Simulation summary

Sn–VO–Sr complex (threefold O site) in 3-nm-thick HfO2 on 2.6-nm-thick SiO2 / HSE06 defect levels and relaxation energies in a Poisson and trap-rate device model / memory window 4.57 V / log10 of the retention time in s 5.80 / log10 of the erase time in s -1.13